Pb3ZnTe4 in No. 215 by r2SCAN => volumetric mass density 5.844 g cm⁻³, ⟨d_NN⟩ 2.860 angstrom, unit-cell parameter a 6.981 angstrom, average distance from the Te site to its first coordination shell 2.686 angstrom
TaTiVHfS8 in P2/m by r²SCAN+D3(BJ) => volumetric mass density 4.977 g cm⁻³, ⟨d_NN⟩ 2.438 angstrom, unit-cell parameter a 5.993 angstrom, lattice parameter b 3.449 angstrom, c-axis lattice parameter 11.54 angstrom, ∠(a, c) of the conventional cell 90.00 °
Mg2Cd2S3Se in No. 123 by r2SCAN => volumetric mass density 4.698 g cm⁻³, ⟨d_NN⟩ 2.703 angstrom, unit-cell parameter a 5.407 angstrom, c-axis lattice parameter 5.424 angstrom, ⟨d⟩ from the Mg site to its 6 NNs 2.706 angstrom
TaWCo3Ni3 in No. 38 by r2SCAN => volumetric mass density 12.88 g cm⁻³, ⟨d_NN⟩ 2.475 angstrom, unit-cell parameter a 4.121 angstrom, lattice parameter b 5.109 angstrom, c-axis lattice parameter 8.786 angstrom, ⟨d⟩ from the W site to its 12 NNs 2.548 angstrom
Sr2RhFeSi2 in P-4m2 by r2SCAN => volumetric mass density 4.432 g cm⁻³, ⟨d_NN⟩ 2.629 angstrom, unit-cell parameter a 4.084 angstrom, c-axis lattice parameter 8.766 angstrom, ⟨d⟩ from the Fe site to its 4 NNs 2.318 angstrom
Ca2AgGe2 in C2/m by r2SCAN => volumetric mass density 4.825 g cm⁻³, ⟨d_NN⟩ 2.786 angstrom, unit-cell parameter a 10.85 angstrom, lattice parameter b 4.482 angstrom, c-axis lattice parameter 10.70 angstrom, ∠(a, c) of the conventional cell 118.2 °
MgZnIn4Se8 in No. 160 by PBEsol => volumetric mass density 5.551 g cm⁻³, ⟨d_NN⟩ 2.623 angstrom, unit-cell parameter a 7.962 angstrom, c-axis lattice parameter 19.30 angstrom, ⟨d⟩ from the Zn site to its 6 NNs 2.637 angstrom
MnSnS4 in No. 10, ferromagnetic (010) planes stacked antiferromagnetically by r²SCAN+rVV10 => volumetric mass density 4.038 g cm⁻³, ⟨d_NN⟩ 2.412 angstrom
MnCo in No. 221 by PBEsol => volumetric mass density 8.533 g cm⁻³, ⟨d_NN⟩ 2.433 angstrom, unit-cell parameter a 2.809 angstrom, ⟨d⟩ from the Co site to its 8 NNs 2.433 angstrom
TaNi2Mo8 in No. 12 by r2SCAN => volumetric mass density 10.74 g cm⁻³, ⟨d_NN⟩ 2.624 angstrom, unit-cell parameter a 12.82 angstrom, lattice parameter b 4.408 angstrom, c-axis lattice parameter 6.868 angstrom, ∠(a, c) of the conventional cell 121.9 °
Ga3In3P2Sb4 in Cm by r2SCAN => volumetric mass density 5.312 g cm⁻³, ⟨d_NN⟩ 2.546 angstrom, unit-cell parameter a 7.451 angstrom, lattice parameter b 13.01 angstrom, c-axis lattice parameter 7.518 angstrom, ∠(a, c) of the conventional cell 109.0 °
CoNbO3 in R-3 by PBEsol (remark: not the ground state) => volumetric mass density 6.274 g cm⁻³, ⟨d_NN⟩ 1.983 angstrom, unit-cell parameter a 5.201 angstrom, c-axis lattice parameter 13.55 angstrom, ⟨d⟩ from the Co site to its 3 NNs 2.062 angstrom